First-principles data

| crystal | space group | case | functional | remark | result |
|---|---|---|---|---|---|
| amorphous multicomponent oxide with In, Ga and Zn cations in a mole ratio of 3:2:1 | - | Zn atom (neighbours O at 2.01, 2.02, 2.04, 2.15 and 2.22 Å; nearest metal Ga at 2.96 Å; 3.84 Å from the defect) at an O vacancy (charge +2; the missing O was bonded to 1 In and 2 Ga; nearest metals Ga at 1.7 Å, In at 2.3 Å, Ga at 2.9 Å, Ga at 3.0 Å and In at 3.5 Å) | HSE06 on r²SCAN geometries | such values missed their lab check; a learned potential made the glass | C_Q(⁶⁷Zn) 19.5 MHz; EFG tensor asymmetry 0.81 |
| one Sc-for-Si substitution 1.4 Å deep in NiSi2(111) with Si termination | - | - | rev-vdW-DF2 | - | Sc height above the topmost atoms of the clean surface -1.34 Å; Δr(Sc) relative to the lattice site 0.10 Å; shortest Sc–Ni distance 2.42 Å; shortest Sc–Si distance 2.68 Å; Bader net atomic charge Q(Sc) 1.35 e; maximum host-atom displacement 0.16 Å |
| aqueous oxidation of the Si-Si bond of Si(OH)-Si at a corner of a ten-atom cage cut from silicon and capped with H, as on a (111) face (a cluster model of silicon) by peracetic acid with HF | - | 3 further explicit waters, etchant at 1 mol/L, its parts already together, multistep oxidation | ωB97M-V/SMD//B3LYP-D4 | this method missed its lab check | reactant complex (RC) electronic energy relative to infinitely separated reactants -35.2 kJ mol⁻¹; relative electronic energy of TS1 (Si–O formation and 2 H transfers, separated reactants taken as zero) 14.5 kJ mol⁻¹; electronic energy of INT (adduct) relative to infinitely separated reactants 5.3 kJ mol⁻¹; electronic energy of the second transition state relative to the separated reactants (Si-O forms, Si-Si breaks and O-O breaks) 27.8 kJ/mol; Eel(product complex) − Eel(separated reactants) -546.1 kJ mol⁻¹ |
| NH3-facilitated reaction of water with SiF3-SiH3 (a silicon cluster model) that breaks the Si–Si bond in aqueous solution | - | 3 further explicit waters, etchant at 1 mol/L, an alternative to the lowest path found, associative path | ωB97M-V/SMD//B3LYP-D4 | this method missed its lab check | activation free energy at 25 °C (largest rise from the reactants or any earlier minimum) 75.2 kJ mol⁻¹ |
| gallium nitride | - | defect pair of a native N interstitial and a Ge-for-Ga substitution, charge +1, C1 but nearly Cs symmetry, local vibrational mode: the 3rd highest of 4, mostly of atoms other than the defect's N | r2SCAN meta-GGA | may lie within the host's longitudinal optical band | fractional contribution to the kinetic energy of the mode from one nitrogen atom located 1.34 Å from the defect nitrogen 0.76; fraction of the mode's kinetic energy localized on the defect's N atom 0.04 |
| Cl-terminated Si0.5Ge0.5(100)-(2×1) (one Cl per dimer atom) | - | Al atom (in C4H10AlO; bonded to O and C, and to Cl of the surface) of reacted AlMe2(OiPr) (split into C4H10AlClO (with Cl from the slab, with no bond to the surface) and CH3 (on Ge)), coverage 0.82 per nm² | r²SCAN ΔSCF on r²SCAN+rVV10 geometries | not checked against measurements; one random arrangement of the alloy; other products may be lower | Al 2p3/2 BE shift from Al coordinated to O and 2 C in dimethylaluminum isopropoxide (DMAI) vapor 0.21 eV; initial-state part of the Al 2p3/2 shift (relative to Al bonded to O and 2 C in gaseous AlMe2(OiPr)) 1.37 eV; ΔEFS, final-state contribution to the Al 2p3/2 BE shift relative to Al bonded to O and 2 C in gaseous DMAI -1.16 eV |
| monoclinic HfO2 | P21/c | N on O's site next to Ti on Hf's site, charge +2, spin 1/2, on the O site with 3 Hf at a mean 2.08 Å, about C1 symmetry, nucleus: Ti with 6 O at 1.92 to 2.26 Å and 1 N at 2.01 Å, part of the defect, 2.01 Å from the atom with the most spin | r²SCAN on HSE06 geometries | transition-metal guests' couplings missed their lab check; much of the isotropic part may be the PAW potential's error; the orbital term is left out, and may be large; in a test radical the isotropic part was over 25% off the all-electron value | ⁴⁷Ti isotropic hyperfine coupling constant 3.39 MHz |
| A-lanthana | - | defect pair of a native O interstitial and an Y-for-La substitution, charge +2, on the O site with 4 La at 2.37 to 2.45 Å, atom: Y with 6 O at 2.20 to 2.33 Å, part of the defect | PBEsol ΔSCF on r²SCAN geometries | such values missed their lab check, which had only other elements | Y 3d core-level shift with respect to Y_La in the 0 charge state -0.07 eV |
| amorphous multicomponent oxide with In, Ga and Zn cations in a mole ratio of 2:3:1 | - | O atom (bonded to 2 In, 1 Ga and 1 Zn; 3.59 Å from the defect) (the lower in coupling of 2 such) at an O vacancy holding two H (charge +2; as one H on metal and a hydroxyl; the missing O was bonded to 1 In and 2 Ga; nearest metals Ga at 1.9 Å, In at 2.1 Å, Ga at 2.5 Å, In at 3.1 Å and Ga at 3.5 Å) | LAK on r²SCAN geometries | such values missed their lab check; a learned potential made the glass | C_Q (e²qQ/h) of ¹⁷O -2.72 MHz |
| NH/TiN(111) (1 ML, bulk-continuation N sites) | - | F atom (in F3Ti; bonded to Ti; one of 3 alike) of the adsorbed product of the step N-H* + TiF4 → N-TiF3* + HF, coverage 1.08 per nm² | r²SCAN on r²SCAN+rVV10 geometries | an idealized termination; the product may have lower forms | initial-state Bader charge of F (no core hole) -0.68 e; net Bader charge of the core-ionized fluorine atom, core-hole charge included 0.01 e; adsorbate's uptake of Bader electrons in response to core ionisation (overstates the charge transfer) 0.57 |
| interstitial O near the monoclinic HfO2(001)/amorphous SiO2 interface | - | 0.1 Å into the amorphous SiO2 from interface 2, bonded to 2 Si at charge 0, bonded to 2 Si at charge -2 | HSE06 hybrid DFT | one site in one model; includes a wider rearrangement of the stack; the defect moves or rebonds away from this site; its depth differs with its charge; this method missed its lab check | effective Hubbard correlation energy U of the defect at charge -1 -2.04 eV |
| RuCl2(CO)3(ads) → RuCl(CO)3(ads) + Cl(ads) on Ru(0001) at an Al precoverage of 13.8 nm⁻² | - | 1.02 nm² cell | r²SCAN+rVV10//rev-vdW-DF2 | the same calculation in rev-vdW-DF2 missed its lab check on clean surfaces' barriers; an adsorbed state may be short-lived; it may split as it lands | intrinsic activation energy of the surface step, from the adsorbed reactant 0.09 eV |